Computed values

| crystal | symmetry | system | functional | remark | result |
|---|---|---|---|---|---|
| Si | Fd-3m | interstitial O at the 90° Shockley partial, Burgers vector 1/6⟨112⟩, line along ⟨110⟩, glide plane (111), core structure: glide set, with the single-period reconstruction, one defect per 15.4 Å of line | r²SCAN | this method missed its lab check | segregation energy to the dislocation with EF at VBM + 0.08 eV, sign chosen so that positive means attraction 0.94 eV; segregation energy to the dislocation with EF at VBM + 0.59 eV, sign chosen so that positive means attraction 0.94 eV |
| gas-phase dissociative electron attachment e⁻ + MoF5(SMe) → MoF5 + SMe⁻ | - | - | r2SCAN-D4//ωB97X-D3(BJ) | not checked against measurements | thermochemical threshold at 0 K 0.04 eV |
| transition state of the gas-phase reaction Hf(MeCp)2(CH3)2 + cyclo[NHSiH2NHSiH2] → Hf(cyclo[NSiH2NHSiH2])(MeCp)(CH3)2 + MeCpH | - | singlet path; second reactant: a molecular model of a silazane ring of two Si; surface modeled: silicon nitride; MeCpH: 1-methylcyclopentadiene | ωB97X-D3(BJ) | - | bond-forming H···C distance 1.34 angstrom; Mayer bond order (MBO) of the H–C bond being formed 0.56 |
| molybdenite (molybdenum disulfide) | P6_3/mmc | P(S)–V(S) pair, 2H phase, at the experimental lattice parameters, q = -1 | r²SCAN | such values missed their lab check, which had only other elements | Mo 3d binding energy shift relative to defect-free bulk in the initial-state approximation (single atom 1.8 Å from the defect centre) -0.73 eV; S 2p ΔBE (initial state, defective minus perfect crystal, 2-atom average at 2.7 Å from the defect center) -0.41 eV; initial-state Mo 3d core-level binding-energy shift relative to the perfect crystal (single atom 2.9 Å from the defect center, lower value of the 2 inequivalent sites at that distance) -0.68 eV; initial-state ΔEB(Mo 3d) w.r.t. perfect crystal (one atom at r = 2.9 Å from defect center, higher-valued of 2 site types at this r) -0.47 eV; initial-state S 2p core-level binding-energy shift relative to the perfect crystal (single atom 3.5 Å from the defect center, lower value of the 2 inequivalent sites at that distance) -0.56 eV; initial-state ΔEB(S 2p) w.r.t. perfect crystal (one atom at r = 3.5 Å from defect center, higher-valued of 2 site types at this r) -0.40 eV |